Calculated properties

At the DFT-PBEsol level, hexagonal W2RuN (P-6m2) shows a lowest Γ-point phonon frequency excluding acoustic modes (imaginary reported as negative) of 113.4 cm⁻¹, a basal-plane ρ_e-ph at 300 K of 25.77 μΩ·cm, a c-axis electron-phonon resistivity at 300 K of 30.84 μΩ·cm, a total EPC strength λ of 0.605 and an electron mean free path at 300 K of 4.286 nm.

At the SevenNet-l3i5 (machine-learned potential) level, orthorhombic MgHfAg4 (Cmmm) (pressurized to 1.5 GPa) shows a lowest Γ-point phonon frequency excluding acoustic modes (imaginary reported as negative) of -26.29 cm⁻¹.

At the PET-OMat-S (machine-learned potential) level, BaLa2Ag3 (P4/mmm) shows a lowest Γ-point phonon frequency excluding acoustic modes (imaginary reported as negative) of 31.94 cm⁻¹.

At the DFT (r2SCAN) level, MgFePt2 (P4/mmm) (-0.5% biaxial strain in the (001) plane) shows a lowest Γ-point phonon frequency excluding acoustic modes (imaginary reported as negative) of 78.52 cm⁻¹.